crystal & symmetry & functional & result \\
\hline
Ni7W & Fm-3m, cubic & GGA-PBEsol & average DOS within approximately ±0.2 eV of the Fermi level 1.055 states/eV per atom; spin polarization near the Fermi level -28.29 %; largest atomic spin magnetic moment 0.591 Bohr magnetons \\
Al3As2Sb & P-3m1, trigonal & SCAN & average DOS within approximately ±0.2 eV of the Fermi level 0.304 states/eV per atom \\